First-principles data

RPBE+D3 predicts that phosphorus substituting for selenium (site 2 of 3) in Ga4TeSe3 in P3m1 (1 of 12 replaced) (remark: doubtful: it includes the strain energy of another functional's geometry) has a substitution energy of 1.38 eV.
WC predicts that gallium substituting for silicon (site 3 of 4) in SnSi7 in P-4m2 (1 of 28 replaced) (remark: doubtful: it includes the strain energy of another functional's geometry) has a substitution energy of 0.42 eV.
PBEsol gives arsenic substituting for sulfur (site 2 of 6) in Zn5CdS6 in P3m1 (1 of 18 replaced) a substitution energy of 2.40 eV.
MACE-MPA-0 (machine-learned potential) gives zinc substituting for aluminum (next to 8 Al and 4 Nb) in Al6NbTi in P4/mmm (1 of 24 replaced) a substitution energy of 0.62 eV.
PBE predicts that cadmium substituting for indium in AlGaIn2O6 in P-6m2 (1 of 6 replaced) (remark: doubtful: it includes the strain energy of another functional's geometry) has a substitution energy of 2.70 eV.
rev-vdW-DF2 gives Sb substituting for Te (site 2 of 3) in WMoSeTe3 in P3m1 (1 in 12) a substitution energy of 1.03 eV.
revPBE predicts that sulfur substituting for iodine in PbFCl-type BaFI (1 of 8 replaced) (remark: doubtful: it includes the strain energy of another functional's geometry) has a substitution energy of 2.14 eV.
PET-OMat-S (machine-learned potential) predicts that chlorine substituting for tellurium (site 3 of 3) in a sheet of Sb4Se3Te3 (1 of 6 replaced) has a substitution energy of -0.59 eV.